Simulation summary

BLYP run on Li2AgAl (F-43m) finished: electronic density of states near the Fermi level (within about 0.2 eV) = 0.344 states/eV per atom, average electron speed at the Fermi level = 9.576 10⁵ m/s, intraband plasma frequency ωp (isotropic average) = 7.261 eV, orientation-averaged ρλ product = 9.324 10⁻¹⁶ Ω m²
SCAN+rVV10 run on AlZr2 (P63/mmc), on the lattice of Ti2Al finished: electronic density of states near the Fermi level (within about 0.2 eV) = 0.715 states/eV per atom